crystal  space group  case  theory  remark  result
hexagonal ZnTe  P6<sub>4</sub>22  Bi replacing Te (Bi<sub>Te</sub>), doped with 8.33% bismuth  DFT-PBEsol  -  lattice parameter along the a axis 4.285 Å; cell length c 9.562 Å; average distance from the dopant site to its 4 nearest neighbors 2.673 Å; relative change in volume per atom 0.507 %
CuCrSe2  R3m  (11-20) surface, 7.4 Å film  DFT (r2SCAN)  doubtful: it includes the strain energy of another functional's geometry  surface formation energy 0.62 J/m2
LiGaO2  P41212  (001) surface, 6.4 Å film  DFT (LDA)  doubtful: it includes the strain energy of another functional's geometry  surface formation energy 1.80 J/m2
orthorhombic ordered Hf<sub>0.25</sub>Zr<sub>0.75</sub>O<sub>2</sub>  Amm2  neutral vacant O site (Va<sub>O</sub>) (site 1 of 6), 24-atom host supercell, chemical potentials taken from the elemental phases  SevenNet-0 (machine-learned potential)  -  defect formation energy 6.27 eV
monoclinic TiSiGe  P2/c  (001) face, 6.0 Å thick film  DFT-PBE  doubtful: it includes the strain energy of another functional's geometry  surface formation energy 1.65 J/m2
Bi3SbSe3Te3  Pm  sheet, 2 layers  PBE+D3(BJ)  doubtful  E<sub>vac</sub> − E<sub>CBM</sub> 4.95 eV
double perovskite barium ferromolybdate  Fm-3m, no. 225  W on the Mo site, 1 out of 4  DFT (r2SCAN)  -  DOS near E<sub>F</sub> (about ±0.4 eV) 0.191 states/eV per atom; spin polarisation of the electronic states near the Fermi level -99.51 %; total magnetic moment per cell 16 μ_B; largest atomic spin magnetic moment 3.890 μ_B
fluorite-type PtIn<sub>2</sub>  -  Pd replacing Pt (Pd<sub>Pt</sub>), 1/8 substitution  DFT-PBEsol  -  substitution energy 0.22 eV
rhombohedral In<sub>3</sub>GaAlP<sub>5</sub>  R3m  Pb replacing In (Pb<sub>In</sub>) (site 3 of 3), doped with 11.1% lead  DFT (r2SCAN)  doubtful  total magnetic moment per cell 0.111 μ_B; largest atomic spin magnetic moment 0.017 μ_B
trigonal Cd<sub>2</sub>HgSeTe<sub>2</sub>  P3m1  (11-20) face, 4.5 Å thick film  DFT (r2SCAN)  -  E<sub>vac</sub> − E<sub>CBM</sub> 3.49 eV
orthorhombic MgCoGeO<sub>4</sub>  Imma  Sn replacing Ge (Sn<sub>Ge</sub>), 1/4 substitution  DFT-PBEsol  -  lattice parameter along the a axis 5.964 Å; cell parameter along the b axis 5.910 Å; cell length c 8.390 Å; average distance from the dopant site to its 6 nearest neighbors 2.072 Å; relative change in volume per atom 2.799 %
monoclinic ordered Sn<sub>0.5</sub>Si<sub>0.5</sub>O<sub>2</sub>  P2  N replacing O (N<sub>O</sub>) (site 2 of 6), doped with 4.17% nitrogen  DFT-PBE  doubtful  largest atomic spin magnetic moment 0.541 μ_B
Ga3Te2Se  Cm  -  PBE+D3(BJ)  -  atomic volume 28.1 Å3/atom
trigonal SnPt<sub>2</sub>Te<sub>6</sub>  P-3m1  neutral antisite Pt on the Te sublattice (Pt<sub>Te</sub>) (site 2 of 3), supercell of 36 atoms  DFT-PBE  -  DOS near E<sub>F</sub> (about ±0.4 eV) 0.410 states/eV per atom
orthorhombic Cs<sub>2</sub>PdPt<sub>2</sub>Se<sub>4</sub>  Fmmm  -  HSE06@PBE  -  calculated electronic band gap 1.68 eV
hexagonal BaFe<sub>2</sub>Al<sub>9</sub>  P6/mmm  Ga replacing Fe (Ga<sub>Fe</sub>), 1/4 substitution  DFT (r2SCAN)  doubtful: it includes the strain energy of another functional's geometry  substitution energy 1.14 eV